HSE06 run on NiCaGe (P4/nmm) finished: density of states N(E) averaged over approximately EF ± 0.4 eV = 0.524 states/eV per atom